Simulation summary

Formula  Case  Theory  CQ(⁶⁹Ga) [MHz]  net spin within the atom's Voronoi cell [electrons]
GaN  Al–vacancy defect pair (Al_Ga–V_Ga), charge 0, spin 3/2, about Cs symmetry, nucleus: Ga with 4 N at 1.93 to 1.95 Å, 1.93 Å from the atom with the most spin, mean of 2 alike  PBEsol on HSE06 geometries  -7.50  0.001